DFT results

| compound | space group | case | functional | remark | result |
|---|---|---|---|---|---|
| bulk AlP (F-43m) in which 3.12% of the phosphorus sites are occupied by carbon (impurity density 7.6×10²⁰ cm⁻³) | - | periodically repeated neutral dopants, lattice constants fixed at the undoped r2SCAN values, no SOC | HSE06 on r2SCAN geometries | not checked against measurements | doped-to-undoped band velocity ratio at the Fermi surface, corrected for supercell band folding 0.99; unfolded-band spectral weight at k_F 97 %; C contribution to the band at the Fermi level 1.8 %; projected weight of the undoped band on the atom to be replaced, at the Fermi surface 2.6 % |
| C-type Dy2O3 | - | Ce atom occupying a Dy lattice site (Ce_Dy), Wyckoff 8a site, 6-fold coordinated by O, mean neighbour distance 2.28 Å | HSE06 | less sure for a partly filled d or f shell; a charge may not be stable; the host's gap may be too narrow; not checked against measurements | ε(0/-1) − E_v 5.38 eV; E_c − ε(0/-1) 0.08 eV |
| wurtzite AlN | P63mc | C on N's site next to Zr on Al's site, charge -1, spin 1/2, about Cs symmetry, nucleus: Al with 4 N at 1.87 to 1.93 Å, 2.91 Å from the atom with the most spin, mean of 2 alike | HSE06 | - | ²⁷Al C_Q -2.71 MHz; asymmetry of the EFG tensor 0.10; Voronoi spin population of the atom 0.050 electrons; spin-up minus spin-down p occupation in the atom's PAW sphere 0.004 electrons; d-orbital spin population in the atom's PAW sphere 0.006 electrons |
| (3OH + H2O)/GaN(0001) with one adsorbate on each top-layer Ga | - | C atom (in C6H8N, which has no bond to the surface; bonded to 2 C and N) of reacted aniline (turned into C6H8N (with H from the slab, with no bond to the surface)), surface coverage 0.95 nm⁻² | HSE06 ΔSCF on r2SCAN+rVV10 geometries | not checked against measurements; the slab has an unscreened polarization field; the surface is metastable, as it has a lower form; other products may be lower | C 1s CLS (ref. C bonded to N and 2 C in gaseous aniline) -0.02 eV |
| ZrHfO4 | Pc, no. 7 | Y atom occupying a Hf lattice site complexed with a C atom occupying an O lattice site (Y_Hf–C_O), polar orthorhombic phase, Hf and Zr in alternate (001) planes, charge 0, spin 1/2, on the O site with 2 Hf and 2 Zr at a mean 2.19 Å, about C1 symmetry, nucleus: Hf with 6 O at 2.07 to 2.24 Å and 1 C at 2.41 Å, 2.41 Å from the atom with the most spin | r2SCAN on HSE06 geometries | this charge is never the stable one; the isotropic part lacks core polarization | Hf-177 isotropic HFCC 61.6 MHz; ¹⁷⁷Hf dipolar HFC A_dip (A∥ = A_iso + 2A_dip) 5.87 MHz |
| α-In2Se3-type single layer of AlGaSeTe2 whose five atomic planes run Te, Al, Se, Ga, Te from the bottom up | - | reversed form (fourfold metal above) on the polar form's lattice, polar form being the one with its fourfold metal below | PBEsol | not checked against measurements; the gap closes away from the polar form, so it's sensitive to the k-mesh; the polar form is unstable | total energy referenced to the polar state -373.20 meV per 5-atom cell |
| Si | - | native Si interstitial complexed with a substitutional Bi atom (Si_i–Bi_Si), spin magnetic moments of 0 and 1 μB in charge states +1 and 0, respectively, metastable in charge state +1 | HSE06 | it has rearranged away from the named sites; such barriers missed their lab check, and real ones can be far lower | classical hole-capture energy barrier from the crossing of the configuration-coordinate curves, initial charge 0 1.63 eV; ΔE_b for h⁺ capture (Marcus), initial charge state 0 0.51 eV |
| TiN(001)/P4mm-KNbO3(001)/TiN(001) capacitor under short-circuit boundary conditions | - | 16 cation planes thick, ending in NbO2 below and KO above, rock-salt TiN strained to fit the film, started as one domain, polarized away from the top interface, planes counted from the interface that the polarization points away from | r2SCAN+rVV10 | not checked against measurements; the electrode is strained by up to 6.0% | DOS(E_F) of cation plane 7 0.0029 per eV per cation; DOS(E_F) of cation plane 8 0.18 per eV per cation; DOS(E_F) of cation plane 9 0.0029 per eV per cation; DOS(E_F) of cation plane 10 0.21 per eV per cation; DOS(E_F) of cation plane 11 0.0037 per eV per cation; DOS(E_F) of cation plane 12 0.30 per eV per cation |